Computed values

PBEsol gives the band of the Ir-H stretch of IrH bonded to 9 Ir and Si (one mode per cell) at the reacting site before the step SiH2Cl* → SiH2* + Cl* (earlier: SiH2Cl2 dissociates at its bond to Cl) on Ir(111) with no preadsorbed species (lateral cell size 1.0 nm²) (remark: such values missed their lab check in r2SCAN+rVV10; one H had left the Si atom beforehand, which the equation doesn't show) an ω_harm of 2126 cm-1.

r2SCAN ΔSCF on r2SCAN+rVV10 geometries gives a C atom (in a molecule with no bond to the surface; bonded to 3 H and C; one of 3 alike) of intact adsorbed tBuCOOH on hydroxyl-covered (0001) face of alpha-Al2O3 bearing 15.3 bridged OH groups per square nanometre (coverage = 0.73/nm2) (remark: not checked against measurements) a core-level C 1s binding-energy shift (relative to C bonded to 3 H and C in gaseous tBuCOOH, a mean over 3 such atoms) of -0.85 eV, an initial-state part of the C 1s shift (relative to C bonded to 3 H and C in gaseous tBuCOOH, a mean over 3 such atoms) of -0.23 eV and a final-state (screening) part of the C 1s shift (relative to C bonded to 3 H and C in gaseous tBuCOOH, a mean over 3 such atoms) of -0.62 eV.

r2SCAN gives the 9 non-hydroxyl O atoms (those within 4 Å of the defect) at interstitial H (charge +1; as a hydroxyl; nearest metals Zn at 2.5 Å, In at 2.7 Å, Zn at 3.0 Å, Zn at 3.1 Å and Ga at 3.4 Å) in low-density amorphous structure of InGaZnO4 at 5.24 grams per cubic centimetre (remark: not checked against measurements; a learned potential made the glass; includes a lasting rearrangement of the glass; without the cell's charged background, about 0.2 eV higher per unit of positive charge) a site-averaged initial-state O 1s CLBE shift relative to the same sites without the defect of 0.02 eV.

LAK on r2SCAN geometries gives an In atom (bonded to 6 O; 3.56 Å from the defect) at an O vacancy (charge +2; the missing O was bonded to 4 Zn; nearest metals Zn at 2.0 Å, Zn at 2.1 Å, Zn at 2.3 Å, Zn at 2.5 Å and Zn at 3.5 Å) in amorphous In-Zn oxide (In:Zn = 1:2) (remark: such values missed their lab check, which had only other elements; a learned potential made the glass; includes a lasting rearrangement of the glass) a QCC C_Q for In-115 of -218 MHz.

ωB97M-V/C-PCM//B3LYP-D4 predicts that Si–Si bond cleavage in the silicon cluster model SiH(SiH3)F-SiH3 by OH⁻ in the presence of N(CH3)4⁺ in aqueous solution (microsolvated by 3 additional H2O, c(preassociated etchant) = 1 mol/L, associative path) (remark: this method missed its lab check) has a ΔG_RC relative to isolated reactants (T = 25 °C) of 34.2 kJ/mol, a ΔG of the adduct intermediate with respect to the separate reactants at 25 °C of -31.6 kJ/mol, a Gibbs free energy of TS2 (Si–Si cleavage and H transfer) relative to the separated reactants at 25 °C of -6.7 kJ/mol and a relative Gibbs energy of the post-reaction complex (25 °C, separated reactants as zero) of -130.4 kJ/mol.

optB88-vdW on rev-vdW-DF2 geometries predicts that an ordered monolayer of the thiol C10H5F17S (R-SH → RS* + ½ H2, R = 1H,1H,2H,2H-perfluorodecyl) on adsorbate-free NiAl(110) (2-molecule cell, 2.47 molecules/nm²) (remark: this kind of calculation missed its lab check; such changes were mostly too negative; noisy by about 0.05 eV) has a WF shift vs. uncoated substrate of 0.10 eV.

HSE06 on r2SCAN+rVV10 geometries predicts that La:HfO2 in the antipolar Pbca phase, 6.25 cation% La, with compensating V_O on 1.56% of O sites (Hf30La2O63 SQS supercell, one configuration, matched to the polar phase's (001) plane at 0% biaxial strain, own lowest-energy orientation) (remark: not checked against measurements) has an energy difference from the polar Pca2_1 film, E − E_film(Pca2_1) of -6.4 meV per formula unit.

r2SCAN gives a Ga atom (bonded to 4 O at 1.82 to 1.86 Å) in amorphous GaZnO_x (Ga/Zn = 1/1) (defect-free, melt-quenched sample 4) (remark: such values missed their lab check; a learned potential made the glass; the sign means little, as η is near 1) a C_Q(⁷¹Ga) of 9.9 MHz and an EFG tensor asymmetry of 0.95.

PBEsol ΔSCF on r2SCAN+rVV10 geometries predicts that a surface W atom (bonded to 10 W, and to Nb and Cl of the adsorbate; level with the adsorbate-free surface's top heavy atom; one of 4 alike) beside reacted NbCl5 (split into Cl2Nb (on W) and 3 × Cl (on W)) on bare W(110) (coverage 0.88 per nm²) (remark: its lab check passed, but had no case like this; other products may be lower) has a binding energy of the W 4f7/2 photoemission line (zero at the Fermi level, calibrated using one measured line) of 31.21 eV and a tungsten 4f7/2 core-electron binding energy shift (ΔCEBE) from the same level in the substrate of -0.18 eV.

r2SCAN molecular dynamics gives one impact of a neutral 25 eV Ar atom on adsorbate-free MgO(100) (incident along the normal, aimed at a point 0.1 Å from the middle of the widest gap between the top atoms, on a line that passes 1.40 Å from O at the top and 1.45 Å from Mg at the top, slab at 0 K, depths below the host's highest atom, negative above it) (remark: one trajectory, not a mean) a projectile depth after 37.1 fs of -0.51 Å, a projectile depth after 80 fs of 0.03 Å, a projectile depth after 129.6 fs of -1.18 Å, a projectile depth after 149.4 fs of -2.48 Å, a projectile depth after 158.6 fs of -3.12 Å and a projectile depth after 176.8 fs of -4.41 Å.

HSE06-D3//r2SCAN+rVV10 gives BCl3 adsorbed on the clean adatom–rest-atom reconstructed Ge(111)-(2×2) surface (non-dissociative adsorption, θ = 0.60 nm⁻²) (remark: the same calculation in r2SCAN+rVV10 missed its lab check; at best metastable, as a reacted form is lower in r2SCAN+rVV10) an E_ads (negative for stable adsorption) of -1.19 eV.

ωB97M-V/SMD//B3LYP-D4 predicts that the aqueous cleavage of the Si-Si bond of SiF3-SiH2BH3⁻ (a cluster model of boron-doped silicon) by F⁻ (3 further explicit waters, etchant at 1 mol/L, associative path) (remark: this method missed its lab check; continuum solvation is poor at so high a charge; a lower path may exist) has a ΔG‡ component at 25 °C from the electronic energy in vacuum of 315.3 kJ/mol, a continuum solvation component of the Gibbs free energy barrier at 25 °C of -254.6 kJ/mol, a zero-point correction to the Gibbs free energy barrier at 25 °C of 4.9 kJ/mol, a thermal correction to ΔH‡ at 25 °C (ZPE not included) of -7.4 kJ/mol and an entropy correction (-TΔS) to the Gibbs activation energy at 25 °C of 73.4 kJ/mol.

r2SCAN+rVV10 gives a bilayer of PtSSe (S-Pt-Se from the bottom) on PtSSe (Se-Pt-S from the bottom) midway between AcB CbA and AcB AcB stacking (site order: bottom to top, uppercase = anion) (remark: not checked against measurements) a relative energy with respect to AcB CbA stacking of 8.48 meV per unit cell and a spacing of the atomic planes bounding the van der Waals gap of 3.001 Å.

HSE06-D3(BJ)//r2SCAN+rVV10 predicts that the etch step (*GeH)(*Si)2Si(OH) + HF(g) + H2O(g) → (*GeH)(*Si)SiF(OH) + *SiH + H2O(g) (HF breaking the Si-Si back bond, with H2O as the proton's relay) on OH/H-terminated Si0.5Ge0.5(100) (OH on Si and H on Ge in each dimer, alternating sides of the row) (silicon atom with starting bonds of 1.66 Å to oxygen, 2.35 and 2.36 Å to silicon and 2.47 Å to germanium, losing the 2.35 Å bond, 1.22 nm² simulation cell) (remark: its k-points omit Γ, so the gap may be too wide; one random arrangement of the alloy) has a computed energy gap E_g of the thin slab with its surface states prior to the reaction of 1.89 eV, a slab valence band maximum (VBM) including surface states, relative to vacuum, before reaction of -4.99 eV and a vacuum-aligned LUMO level of the starting slab of -3.10 eV.

PBEsol gives Ca+Ta co-substituted HfO2 with the tetragonal P42/nmc structure (cation-site fractions: 3.12% Ca, 6.25% Ta) (cell and ions relaxed to zero stress, single Hf29Ta2CaO64 SQS cell) (remark: not checked against measurements; the tetragonal cell is distorted, and is tetragonal only on average) a direction-averaged optical permittivity of 5.21.

r2SCAN ΔSCF on r2SCAN+rVV10 geometries gives a C atom (bonded to 3 H and C) of intact adsorbed EtSH on adsorbate-free Si(111) (2×2) surface with adatoms and rest atoms (coverage = 0.65/nm2) (remark: its lab check passed, but had no case like this; the real surface's full reconstruction is left out; at best metastable, as a reacted form is lower) an E_B(C 1s) (adsorbate-free surface E_vac = 0, calibrated to one experimental line) of 290.52 eV.